Formula & Symmetry & Functional & ΔH$_{f}$ [eV per atom] \\
\hline
orthorhombic Ti$_{5}$Sb & Cmmm & DFT-r2SCAN & -0.27 \\
cubic HgBa & Pm-3m & optB86b-vdW & -0.60 \\